We ran PBEsol ΔSCF on r2SCAN+rVV10 geometries on a surface Hf atom (bonded to 5 O, and to C of the adsorbate; 0.8 Å below the adsorbate-free surface's top heavy atom) beside intact adsorbed SiMe4 on bare (001) surface of monoclinic HfO2 (areal coverage of 0.95 per square nanometer) (remark: its lab check passed, but had no case like this; the surface is metastable, as it has a lower form; less sure for a transition metal in a compound) and found that its Hf 4f7/2 CLS relative to the substrate component is 0.10 eV.